Zr6PtGa (space group Pm-3)
functional: r2SCAN meta-GGA
plasma frequency: 3.33 eV
rms Fermi velocity: 2.75 ×10⁵ m/s
resistivity times mean free path: 14.0 ×10⁻¹⁶ Ω m²
spin polarisation of current: 3 %

Fr2NaNpCl6 (space group Fm-3m, #225)
functional: HSE06 hybrid DFT
calculated least direct gap: 3.77 eV